[r²SCAN+rVV10] 4H-SiC(0001), with one OH on each top Si atom, band of the Si-O stretch of OH bonded to Mo and Si (2 modes per cell) at the reacting site after the step O-H* + MoO2Cl2 → O-MoO2Cl* + HCl, 1.0 nm² cell (remark: not checked against measurements; an idealized termination; the product may have lower forms): surface-normal component of the infrared intensity per cell = 20 km/mol
[r²SCAN] V_N–H complex near the Al2SiO5/GaN(0001) interface, Al2SiO5/GaN interface 1, gallium-polar (0001) orientation of the GaN, 1.5 Å into the GaN (remark: one site in one model; shallow levels aren't counted; the passivant doesn't stay bonded at the defect; includes a wider rearrangement of the stack; its depth differs with its charge): most stable defect charge state with the Fermi energy at the valence-band maximum of GaN = 4 e, stable charge state at the CBM of GaN = 0.00 e
[HSE] C_Si near the SiO2/4H-SiC polar-face interfaces (model 3), 3-C, 1-O bonded site 0.8 Å into 4H-SiC from interface 1, Si face (0001) against SiO2 (remark: one site in one model; this method missed its lab check): isotropic C-13 hyperfine parameter of the atom with the largest spin population, charge -1 = 121.1 MHz
[r²SCAN+rVV10] AlMe2(OiPr) adsorbed on hydroxylated bixbyite In2O3(111), with 3.4 bridging OH per nm², coverage 0.56 per nm², intact: adsorbate charge state from Bader charge analysis (net charge, electron gain negative) = 0.09 e, vacuum level shift ΔE_vac due to adsorption = 0.25 eV
[optB88-vdW//rev-vdW-DF2] O3 adsorbed on the Ir(211) surface with 1.6 preadsorbed Cp ligands per nm², surface cell area 1.82 nm² (remark: the same calculation in rev-vdW-DF2 missed its lab check on clean surfaces; includes a transfer of charge that depends on the cell, and is probably overstated; an adsorbed state may be short-lived; only a state on top of the layer, and a chemisorbed one may have been missed; it may split as it lands): energy of adsorption (negative = exothermic) = -0.89 eV
[r²SCAN+rVV10//rev-vdW-DF2] O3 adsorbed on the (10-15) surface of Ru precovered with 1.2 chd per nm², 1.69 nm² cell, chd: 1,3-cyclohexadiene (remark: the same calculation in rev-vdW-DF2 missed its lab check on clean surfaces; includes a transfer of charge that depends on the cell, and is probably overstated; an adsorbed state may be short-lived; only a state on top of the layer, and a chemisorbed one may have been missed; it may split as it lands): energy of adsorption (negative = exothermic) = -0.71 eV
[harmonic transition-state theory on optB88-vdW//rev-vdW-DF2] Ru(C2H5)Cl(CO)3* + H* -> RuCl(CO)3* + C2H6* on Al/Ru-terminated RuAl (110) (remark: the same calculation in rev-vdW-DF2 missed its lab check on barriers): base-10 logarithm of the per-site reverse rate constant in s⁻¹ at 300 °C and unit coverages = -3.3
[transition-state theory on HSE06-D3(BJ) on r²SCAN+rVV10 geometries] single Br atom on free-standing monolayer h-BN with a four-atom hole (one N and its three neighbours) whose 6 edge atoms are each terminated by one H (remark: not checked against measurements; the atom probably desorbs more easily than it passes; rough, by a factor of ten or more; no tunnelling): log10 of the rate constant in s⁻¹ for crossing the barrier through the sheet from the landing site at 25 °C = -19.9, log10 of the rate constant in s⁻¹ for crossing the barrier through the sheet from the landing site at 400 °C = -2.5
[r²SCAN] amorphous In-Ga mixed oxide with a molar In-to-Ga ratio of 3:1, O atom (bonded to 3 In and 1 Ga; 2.68 Å from the defect) at an O vacancy holding one H (charge +1; as H on metal; the missing O was bonded to 3 In and 1 Ga; nearest metals Ga at 2.0 Å, In at 2.1 Å, In at 2.2 Å, In at 2.4 Å and In at 3.6 Å) (remark: not checked against measurements; a learned potential made the glass; without the cell's charged background, about 0.2 eV higher per unit of positive charge; with the core hole its sign may differ): O 1s binding energy shift in the initial-state approximation, relative to the O mean in the pristine film = 0.59 eV, ΔE_B(O 1s, initial state) with respect to the same site in the defect-free cell = 0.10 eV
[optB88-vdW//rev-vdW-DF2] dissociation of adsorbed CH3CHCH2 into CH3CHCH* and H* on Al-terminated ZrAl3(110) (D0₂₃ structure) (remark: not checked against measurements): surface reaction energy ΔE, each adsorbate in its own cell = 0.14 eV
[PBEsol on r²SCAN geometries] La interstitial in a-In2O3, charge q = +3, average of all cells (remark: not checked against measurements; a learned potential made the glass; a lower path may be missing): migration barrier over 10 Å from the lowest-energy site = 3.70 eV
[HSE06 on r²SCAN geometries] non-crystalline In–Ga–Zn oxide with [In]:[Ga]:[Zn] = 1:4:1, O atom (bonded to 2 In and 2 Ga; to 2 In and 1 Ga without the defect; 3.20 Å from the defect) at interstitial H (charge -1; as H on metal; nearest metals Ga at 1.8 Å, In at 1.9 Å, Ga at 2.2 Å, Ga at 3.2 Å and Ga at 3.3 Å) (remark: such values missed their lab check; a learned potential made the glass; usually not the lowest form at this charge; includes a lasting rearrangement of the glass): ¹⁷O C_Q = 2.86 MHz
[PBE0-D3(BJ)//ωB97X-D3(BJ)] the gas-phase abstraction Rh(MeCp)(chd) + CH3 → Rh(cyclo[C(CH2)CHCHCHCH])(chd) + CH4, chd: 1,3-cyclohexadiene (remark: the same calculation in ωB97M-V missed its lab check on transition metals' reaction enthalpies): molar reaction enthalpy Δ_rH at T = 298 K = -58.8 kJ/mol
[RPBE] lone Na ad-atom on Ta(110) (remark: the same calculation in r2SCAN+rVV10 missed its lab check on barriers): adatom migration barrier for hopping in the most favourable direction = 0.033 eV
[HSE06 on r²SCAN geometries] non-crystalline In–Ga–Zn oxide with [In]:[Ga]:[Zn] = 1:3:6, Ga atom (bonded to 4 O; 3.40 Å from the defect) at an O vacancy holding one H (charge -1; as H on metal; the missing O was bonded to 2 Ga and 2 Zn; nearest metals Zn at 1.8 Å, Zn at 2.2 Å, Ga at 2.7 Å, Ga at 3.1 Å and Ga at 3.4 Å) (remark: such values missed their lab check; a learned potential made the glass; it may ionize in a larger cell; metals trap two of the electrons, and in HSE06 such forms are almost never as stable as charge +1): gallium-71 quadrupolar coupling C_Q = -21.8 MHz
[HSE06 ΔSCF on r²SCAN+rVV10 geometries] bare anatase TiO2(101), surface Ti atom (bonded to 5 O, and to S of the adsorbate; 0.8 Å below the adsorbate-free surface's top heavy atom) beside intact adsorbed thiophene, coverage 0.86 per nm² (remark: its lab check passed, but had no case like this; less sure, as electrons probably drifted into a level that the hole pulls down; less sure for a transition metal in a compound): ΔE_B(Ti 2p3/2) relative to the substrate line = -0.18 eV